Calculated properties

Crystal, Symmetry, System, Method, Remark, Result, expt.
monoclinic CsAsSe2, P21/c, -, HSE06 hybrid DFT, -, calculated VBM–CBM gap 1.6 eV, -
rhombohedral InZr2N3, R-3m, -, r2SCAN meta-GGA, -, cell volume per atom 15 Å3/atom, -
La3SmInBiAs3, P4/nmm, -, r2SCAN meta-GGA, -, ΔEf -1.5 eV per atom, -
C-type La2O3, -, -, HSE06 hybrid DFT, -, calculated minimum direct band gap 5.12 eV; calculated Eg (with SOC) 4.93 eV; crystallographic density Dx 5.93 g/cc; energy relative to competing phases -484 meV atom⁻¹, "density = 5.898 g/cm³ (cubic); La2O3 (C-form, Ia-3): optical gap = 5.6 eV (film, onset of strong absorption, UV absorption edge)"
tetragonal BaHgTe2, I4/mcm, -, r2SCAN+rVV10, -, crystallographic density Dx 6.43 g/cc; energy relative to competing phases 52 meV atom⁻¹; cohesive energy of the solid 3.07 eV per atom, -
triclinic Cu9O10(001) surface, P-1, -, r2SCAN+U+rVV10, -, surface energy 0.4 J m⁻², -
tetragonal YZn(PO4)(SO4), I-4m2, -, HSE06 hybrid DFT, -, calculated VBM–CBM gap 5.8 eV, -
YTcSi3, I4mm, -, r2SCAN meta-GGA, -, ΔEf -0.5 eV per atom, -
Ba4CaLaFe6O16, P4/mmm, -, r2SCAN+U, -, Debye velocity vD 3.91 km s⁻¹; max. P-wave velocity VP over all directions 7.29 km s⁻¹; minimum acoustic velocity v_min over all propagation directions 2.76 km s⁻¹; polycrystalline acoustic impedance 38.2 MRayl; amorphous limit of the lattice thermal conductivity at room temperature from the Cahill model 1.13 W/m-K, -
tetragonal ErSc4SbAs4, I4/m, -, r2SCAN meta-GGA, -, ΔEf -1.5 eV per atom, -
monoclinic Lu8O11(010) surface, Cc, -, GGA-PBEsol, -, surface energy 1.7 J m⁻², -
trigonal Co3Al2Si, P-3m1, -, r2SCAN meta-GGA, -, largest atomic magnetic moment 0.66 Bohr magnetons; saturation magnetization 0.26 T; abs((N_↑ − N_↓)/(N_↑ + N_↓)) at EF 55 %; energy gain of the FM state over the most stable alternative spin configuration 9 meV per magnetic atom, -
monoclinic AgGaTeS, Cc, -, r2SCAN+rVV10, -, B0 58 GPa, -
ScGa(BO3)2, R-3, -, r2SCAN meta-GGA, -, ΔEf -2.8 eV per atom, -
monoclinic CaAlGeN3(001) surface, P21, -, r2SCAN meta-GGA, -, electron affinity Eea calculated with a semilocal XC functional 0.60 eV; semi-local DFT ionization potential (IP) 4.43 eV, -
Ba4Ir3Si20, Pm-3n, (111) surface, r2SCAN meta-GGA, -, surface energy 1.0 J m⁻², -
SrHf12C3N12, C2/m, -, r2SCAN meta-GGA, -, ΔEf -1.7 eV per atom, -
monoclinic K5AgPb3I12, Pm, -, HSEsol, -, magnetization M 0.0 Bohr magnetons per atom, -
ZrPtGa2, Cmcm, -, r2SCAN meta-GGA, -, B0 155 GPa, -
monoclinic Si16C15N(001) surface, Cm, -, r2SCAN meta-GGA, may be polar, surface energy 3.2 J m⁻², -
monoclinic Zr2Ni7, C2/m, -, r2SCAN meta-GGA, -, B0 197 GPa, -
Pd2Cu9Au2Zn3Sb2, P4mm, -, r2SCAN meta-GGA, -, crystallographic density Dx 10.33 g/cc; energy relative to competing phases 51 meV atom⁻¹; cohesive energy of the solid 3.43 eV per atom; total DOS at the Fermi energy 0.30 per eV per atom, -
trigonal Bi2VSbO6(SeO4)2, P-31c, -, r2SCAN+rVV10, -, cell volume per atom 14 Å3/atom, -
hexagonal TaMoS3, P6322, -, r2SCAN meta-GGA, -, magnetization M 0.0 Bohr magnetons per atom, -